{"formula": "Ba3Hf3Al2C2", "sg": "P-4m2", "xc": "DFT (PBE)", "DOS within ~0.2 eV of EF [states/eV per atom]": 0.540}
{"formula": "Pd6GeBi", "sg": "No. 166", "case": "-1.5% equibiaxial strain in (0001)", "xc": "DFT (PBE)", "DOS within ~0.2 eV of EF [states/eV per atom]": 0.582, "elastic strain energy [meV per atom]": 4.677, "mean in-plane stress (negative in compression) [GPa]": -2.991}